{"compound": "Cu₂CoBr₄(101) slab", "space_group": "I-42m", "system": "thickness t = 4.9 Å", "method": "HISS", "ionisation energy [eV]": 7.1}